Computed values

AlP (F-43m) with C on 6.25% of the P sites (1.5×10²¹ cm⁻³) (periodic array of neutral dopants, at the undoped r2SCAN lattice, no spin-orbit coupling) was studied in TASK on r2SCAN geometries (remark: not checked against measurements), where its host-core-aligned shift of the valence band maximum (VBM) with doping equals 0.154 eV, its spectral weight retained by the valence band edge equals 98 %, its carbon character of the valence band edge equals 4.2 %, its CBM shift upon doping, with host-core alignment equals 0.126 eV, its fraction of spectral weight preserved at the conduction band edge equals 99 % and its projection of the CBM state onto C equals 1.9 %.
MgZnO2, Pmc2₁ phase, with 6.25% of Zn replaced by Ga (1.3 × 10^21 cm^-3) (long-range-ordered alloy, regularly spaced neutral dopants, constrained to the pristine r2SCAN cell, no SO coupling) was studied in TASK on r2SCAN geometries (remark: not checked against measurements), where its host-core-aligned shift of the valence band maximum (VBM) with doping equals -0.034 eV, its spectral weight retained by the valence band edge equals 91 %, its gallium character of the valence band edge equals 0.0 %, its CBM shift upon doping, with host-core alignment equals -0.182 eV, its fraction of spectral weight preserved at the conduction band edge equals 99 % and its projection of the CBM state onto Ga equals 4.6 %.
the 3C polytype of SiC (F-43m) with oxygen substituting for 6.25% of the silicon at a dopant density of 3.0×10²¹ cm⁻³ (periodic dopants (q = 0, site sym. mm2), undoped r2SCAN cell, w/o SOC) was studied in r²SCAN (remark: not checked against measurements), where its host-core-aligned shift of the valence band maximum (VBM) with doping equals -0.006 eV, its spectral weight retained by the valence band edge equals 74 %, its oxygen character of the valence band edge equals 4.5 %, its minority-spin VBM minus majority-spin VBM equals 0.025 eV, its CBM shift upon doping, with host-core alignment equals 0.404 eV and its fraction of spectral weight preserved at the conduction band edge equals 82 %.
Within HSE06 on r2SCAN geometries, cubic ZnS (F-43m) with Al at 6.25% of the Zn positions and a dopant density of 1.6 × 10²¹ /cm³ (neutral dopants arranged periodically, fixed undoped r2SCAN cell, without spin-orbit interaction) (remark: not checked against measurements) is found to have a host-core-aligned shift of the valence band maximum (VBM) with doping of -0.143 eV, a spectral weight retained by the valence band edge of 95 %, an aluminum character of the valence band edge of 0.3 %, a CBM shift upon doping, with host-core alignment of -0.260 eV, a fraction of spectral weight preserved at the conduction band edge of 99 % and a projection of the CBM state onto Al of 3.0 %.
In2O3 (Ia-3) with Bi on 3.12% of the In sites (9.5×10²⁰ cm⁻³) (periodic array of neutral dopants, site beside 6 O, at the undoped r2SCAN lattice, site symmetry -3, no spin-orbit coupling) was studied in TASK on r2SCAN geometries (remark: not checked against measurements; another form is close in energy, and other methods may prefer it), where its host-core-aligned shift of the valence band maximum (VBM) with doping equals -0.025 eV, its spectral weight retained by the valence band edge equals 98 % and its bismuth character of the valence band edge equals 0.2 %.
Sb-site-doped InSb (F-43m) with 9.0×10²⁰ Bi atoms per cm³ (6.25% of that sublattice) (periodically repeated neutral impurity, at the pure host's r2SCAN+rVV10 lattice constants, SOC not included) was studied in TASK on r2SCAN geometries (remark: not checked against measurements), where its host-core-aligned shift of the valence band maximum (VBM) with doping equals 0.034 eV, its spectral weight retained by the valence band edge equals 99 %, its bismuth character of the valence band edge equals 5.4 %, its CBM shift upon doping, with host-core alignment equals -0.058 eV, its fraction of spectral weight preserved at the conduction band edge equals 99 % and its projection of the CBM state onto Bi equals 3.1 %.
Within HSE06 on r2SCAN+rVV10 geometries, 2H-MoS2:Re (P63/mmc, [Re] = 7.7×10²⁰ cm⁻³, 4.17% of Mo sites) (non-SOC calculation, bulk layered phase, ordered array of charge-neutral dopants, undoped lattice constants from r2SCAN+rVV10) (remark: not checked against measurements) is found to have a host-core-aligned shift of the valence band maximum (VBM) with doping of -0.045 eV, a spectral weight retained by the valence band edge of 99 %, a rhenium character of the valence band edge of 2.5 %, a CBM shift upon doping, with host-core alignment of -0.043 eV, a fraction of spectral weight preserved at the conduction band edge of 97 % and a projection of the CBM state onto Re of 6.7 %.